tetragonal F3 In1 Tl1 (space group I4/mmm) by DFT (PBEsol) (remark: without LO-TO splitting) => highest phonon wavenumber at q = 0 (without LO–TO splitting) 397 cm^-1
tetragonal Ga1 Ni2 V1 (space group P4/mmm) by DFT (PBEsol) (remark: without LO-TO splitting) => highest phonon wavenumber at q = 0 (without LO–TO splitting) 284 cm^-1
hexagonal Ge2 Ni3 Pd3 Si1 (space group P-62m) by DFT (PBEsol) (remark: without LO-TO splitting) => highest phonon wavenumber at q = 0 (without LO–TO splitting) 397 cm^-1
cubic Ga1 In1 La1 Y1 (space group F-43m) by DFT (PBEsol) (remark: without LO-TO splitting) => highest phonon wavenumber at q = 0 (without LO–TO splitting) 137 cm^-1
orthorhombic Co5 Ga1 Mn6 (space group Cmmm) by PET-OMat-S (machine-learned potential) (remark: without LO-TO splitting) => highest phonon wavenumber at q = 0 (without LO–TO splitting) 293 cm^-1
CaMg5La4 (space group P4/mmm) by SevenNet-l3i5 (machine-learned potential) (remark: without LO-TO splitting) => highest phonon wavenumber at q = 0 (without LO–TO splitting) 168 cm^-1
trigonal Al2 C2 Cr3 W1 (space group P3m1) by r2SCAN meta-GGA (remark: without LO-TO splitting) => highest phonon wavenumber at q = 0 (without LO–TO splitting) 694 cm^-1
La5Ag3 (space group P4/mmm) by MACE-MPA-0 (machine-learned potential) (remark: without LO-TO splitting) => highest phonon wavenumber at q = 0 (without LO–TO splitting) 91 cm^-1